DFT results

amorphous Ga-Zn oxide (Ga:Zn = 1:5), Zn atom (bonded to 4 O at 1.90 to 2.03 Å), defect-free, quenched sample 1
functional: DFT-r2SCAN
remark: such values missed their lab check; a learned potential made the glass
C_Q (e²qQ/h) of ⁶⁷Zn: -24.9 MHz
ηQ: 0.72

amorphous Pd78Cu6Si16 with one added Ir atom, relaxed from the largest voids, mean over sites
functional: PBEsol on r2SCAN geometries
remark: not checked against measurements; a learned potential made the glass
insertion energy relative to bulk Ir: 1.14 eV
E_sol at the saddle point of the easiest hop, referenced to bulk Ir: 2.19 eV